{"formula": "L12 PdAu3", "sg": "Pm-3m", "case": "(111) surface, 9.5 Å film", "xc": "GGA-PBEsol", "E_vac − EF [eV]": 5.38}
{"formula": "body-centered cubic tantalum", "case": "(111)-oriented surface, thickness t = 7.6 Å", "xc": "r²SCAN", "E_vac − EF [eV]": 3.79, "measured": "work function 4 eV (single crystal, (111) face, linear temperature fit extrapolated to 0 K, thermionic emission)"}
{"formula": "ScBSe3", "sg": "No. 119", "case": "(100)-oriented surface, thickness t = 5.4 Å", "xc": "LDA", "E_vac − EF [eV]": 5.04}
{"formula": "Ru2FeSi", "sg": "No. 225", "case": "(110)-oriented surface, thickness t = 6.3 Å", "xc": "GGA-PBE", "E_vac − EF [eV]": 4.74}
{"formula": "InTe (indium monotelluride)", "case": "Pb_{In} center in a sheet, dopant: Pb, 5.56%", "xc": "GGA-PBE", "remark": "doubtful: the k-mesh, or the interpolation on it, may be too coarse", "E_vac − EF [eV]": 4.45}
{"formula": "rutile iridium oxide", "case": "(100)-oriented surface, thickness t = 4.5 Å", "xc": "GGA-PBE", "E_vac − EF [eV]": 6.06}
{"formula": "ordered Mg0.5Zn0.5", "sg": "No. 59", "case": "(100)-oriented surface, thickness t = 6.2 Å", "xc": "GGA-PBEsol", "E_vac − EF [eV]": 2.69}
{"formula": "CuAgInSn", "sg": "No. 156", "case": "(11-20)-oriented surface, thickness t = 6.4 Å", "xc": "GGA-PBEsol", "E_vac − EF [eV]": 4.27}
{"formula": "SnHgSeTe", "sg": "No. 160", "case": "ultrathin sheet, thickness of 2 layers", "xc": "PBEsol+D3", "remark": "doubtful", "E_vac − EF [eV]": 4.64}
{"formula": "ordered Hf0.5Ti0.5N", "sg": "No. 123", "case": "(110)-oriented surface, thickness t = 6.6 Å", "xc": "GGA-PBEsol", "E_vac − EF [eV]": 2.53}
{"formula": "Ba2InBi", "sg": "No. 38", "case": "(110)-oriented surface, thickness t = 5.4 Å", "xc": "revPBE", "E_vac − EF [eV]": 2.76}
{"formula": "TcO2", "sg": "P21/c", "case": "(010) surface, 9.5 Å film", "xc": "r²SCAN", "E_vac − EF [eV]": 5.69}